SevenNet-l3i5 (machine-learned potential) gives a neutral nickel vacancy (VNi) (site 3 of 4) in Mn2PtNi9 [Cmmm] (24-atom simulation cell, with respect to the elemental phases) an E_f of 1.2 eV.
MACE-MPA-0+D3(BJ) (machine-learned potential) gives a neutral vanadium self-interstitial in RbCaVCl6 [P312] (27-atom simulation cell, with respect to the elemental phases) an E_f of 0.0 eV.